Calculated properties

a regular Si-Si bond with added OH near the interface of nitrided SiO2 on Si(001), 1.2 Å into the Si from interface 1 | HISS (remark: one site in one model; shallow levels aren't counted; a lower structure may be missing) | charge state stable for all Fermi levels in the Si band gap 1 e